DFT results

Formula  Space group  System  Theory  Result
NaY(SO4)2  P21/m  at 300 K  r²SCAN  lattice thermal conductivity within one 100 nm grain (a) 2.2 W/(m K)
Cd2Os(CN)6  P-31m  at 300 K  r²SCAN  lattice thermal conductivity within one 100 nm grain (a) 1.8 W/(m K); lattice thermal conductivity within one 100 nm grain (b) 1.8 W/(m K); lattice thermal conductivity within one 100 nm grain (c) 2.3 W/(m K)
monoclinic lithium manganese sulfate  -  at T = 300 K  r2SCAN+U  lattice thermal conductivity within one 100 nm grain (a) 2.5 W/(m K); lattice thermal conductivity within one 100 nm grain (b) 1.9 W/(m K); lattice thermal conductivity within one 100 nm grain (c) 2.2 W/(m K)
GeVO₄  I-4  at T = 300 K  r2SCAN+U  lattice thermal conductivity within one 100 nm grain (a) 4.9 W/(m K); lattice thermal conductivity within one 100 nm grain (b) 4.9 W/(m K); lattice thermal conductivity within one 100 nm grain (c) 3.5 W/(m K)
Zn₂K₂Si₈O₁₉  C2  at T = 300 K  r²SCAN  lattice thermal conductivity within one 100 nm grain (a) 1.6 W/(m K)
UMgB₂O₇  Pbcm  at T = 600 K  r²SCAN  lattice thermal conductivity within one 100 nm grain (a) 2.1 W/(m K); lattice thermal conductivity within one 100 nm grain (b) 1.7 W/(m K); lattice thermal conductivity within one 100 nm grain (c) 1.4 W/(m K)
sodium metaphosphate  P-1  at T = 300 K  r²SCAN  lattice thermal conductivity within one 100 nm grain (a) 3.1 W/(m K); lattice thermal conductivity within one 100 nm grain (b) 1.2 W/(m K)
gold(II) sulfate  P-1  at T = 300 K  r2SCAN+rVV10  lattice thermal conductivity within one 100 nm grain (a) 3.1 W/(m K); lattice thermal conductivity within one 100 nm grain (b) 1.1 W/(m K); lattice thermal conductivity within one 100 nm grain (c) 2.1 W/(m K)
BaSrC₂O₆  C2/c  at T = 300 K  r²SCAN  lattice thermal conductivity within one 100 nm grain (a) 1.3 W/(m K); lattice thermal conductivity within one 100 nm grain (b) 1.3 W/(m K); lattice thermal conductivity within one 100 nm grain (c) 1.2 W/(m K)
dipotassium cyanamide  C2/m  at T = 300 K  r²SCAN  lattice thermal conductivity within one 100 nm grain (a) 2.8 W/(m K); lattice thermal conductivity within one 100 nm grain (b) 2.6 W/(m K); lattice thermal conductivity within one 100 nm grain (c) 3.1 W/(m K)
Mo₂Cu₃O₉  P-1  at T = 300 K  r²SCAN  lattice thermal conductivity within one 100 nm grain (a) 1.4 W/(m K); lattice thermal conductivity within one 100 nm grain (b) 0.71 W/(m K); lattice thermal conductivity within one 100 nm grain (c) 1.4 W/(m K)
FeH2P2O7  C2/c  at 300 K  r2SCAN+U  lattice thermal conductivity within one 100 nm grain (a) 3.2 W/(m K); lattice thermal conductivity within one 100 nm grain (b) 3.0 W/(m K); lattice thermal conductivity within one 100 nm grain (c) 2.7 W/(m K)
Ti₃WP₆O₂₄  R3  at T = 300 K  r²SCAN  lattice thermal conductivity within one 100 nm grain (a) 1.6 W/(m K); lattice thermal conductivity within one 100 nm grain (b) 1.6 W/(m K)
CaMg₃C₄O₁₂  R32  at T = 600 K  r²SCAN  lattice thermal conductivity within one 100 nm grain (a) 2.4 W/(m K); lattice thermal conductivity within one 100 nm grain (b) 2.4 W/(m K); lattice thermal conductivity within one 100 nm grain (c) 2.5 W/(m K)
NaLaC₂O₆  Pmc2₁  at T = 300 K  r²SCAN  lattice thermal conductivity within one 100 nm grain (a) 1.8 W/(m K); lattice thermal conductivity within one 100 nm grain (b) 1.3 W/(m K); lattice thermal conductivity within one 100 nm grain (c) 1.9 W/(m K)
BiMn₂O₆P  Pnma  at T = 300 K  r2SCAN+U  lattice thermal conductivity within one 100 nm grain (a) 1.1 W/(m K); lattice thermal conductivity within one 100 nm grain (b) 2.7 W/(m K); lattice thermal conductivity within one 100 nm grain (c) 1.4 W/(m K)
yttrium cyanamide  R-3c  at T = 300 K  r²SCAN  lattice thermal conductivity within one 100 nm grain (a) 2.9 W/(m K); lattice thermal conductivity within one 100 nm grain (b) 2.9 W/(m K); lattice thermal conductivity within one 100 nm grain (c) 4.4 W/(m K)
SnO₅S  C2/c  at T = 300 K  r²SCAN  lattice thermal conductivity within one 100 nm grain (a) 2.5 W/(m K); lattice thermal conductivity within one 100 nm grain (b) 1.7 W/(m K); lattice thermal conductivity within one 100 nm grain (c) 3.6 W/(m K)
NZP-type CaHf₄P₆O₂₄  -  at T = 300 K  r²SCAN  lattice thermal conductivity within one 100 nm grain (c) 1.0 W/(m K)
Na₂ZnPO₅H  P2₁/c  at T = 300 K  r²SCAN  lattice thermal conductivity within one 100 nm grain (a) 1.5 W/(m K); lattice thermal conductivity within one 100 nm grain (b) 1.5 W/(m K)
strontium sulphate  P6₄22  at T = 600 K  r²SCAN  lattice thermal conductivity within one 100 nm grain (c) 2.2 W/(m K)
DyNiSO₇H₃  Pnma  at T = 300 K  r2SCAN+U  lattice thermal conductivity within one 100 nm grain (c) 0.93 W/(m K)
BiTiSbO6  P312  at 300 K  r²SCAN  lattice thermal conductivity within one 100 nm grain (a) 1.8 W/(m K); lattice thermal conductivity within one 100 nm grain (b) 1.8 W/(m K); lattice thermal conductivity within one 100 nm grain (c) 1.7 W/(m K)
RbWO₈P₂  P2₁/c  at T = 300 K  r2SCAN+U  lattice thermal conductivity within one 100 nm grain (a) 1.3 W/(m K); lattice thermal conductivity within one 100 nm grain (c) 0.76 W/(m K)
K₃TbP₂O₈  P2₁/m  at T = 300 K  r²SCAN  lattice thermal conductivity within one 100 nm grain (b) 1.6 W/(m K)
MnAg₂TeO₆  R3  at T = 300 K  r2SCAN+U  lattice thermal conductivity within one 100 nm grain (a) 2.4 W/(m K); lattice thermal conductivity within one 100 nm grain (b) 2.4 W/(m K); lattice thermal conductivity within one 100 nm grain (c) 0.83 W/(m K)
NaZn(CO₃)(OH)  Pc  at T = 300 K  r²SCAN  lattice thermal conductivity within one 100 nm grain (a) 2.2 W/(m K); lattice thermal conductivity within one 100 nm grain (b) 1.1 W/(m K)
Rb2LiVO4  Cmc21  at 300 K  r²SCAN  lattice thermal conductivity within one 100 nm grain (a) 1.2 W/(m K); lattice thermal conductivity within one 100 nm grain (b) 0.65 W/(m K)
Mn(SeO4)2  C2/m  at 300 K  r2SCAN+rVV10  lattice thermal conductivity within one 100 nm grain (a) 1.1 W/(m K); lattice thermal conductivity within one 100 nm grain (b) 0.48 W/(m K); lattice thermal conductivity within one 100 nm grain (c) 6.1 W/(m K)
AgFeSe₂O₈  C2/m  at T = 300 K  r2SCAN+U  lattice thermal conductivity within one 100 nm grain (b) 1.9 W/(m K)
dirhodium trisulfate  R-3  at T = 300 K  r²SCAN  lattice thermal conductivity within one 100 nm grain (a) 2.0 W/(m K); lattice thermal conductivity within one 100 nm grain (b) 2.0 W/(m K); lattice thermal conductivity within one 100 nm grain (c) 2.2 W/(m K)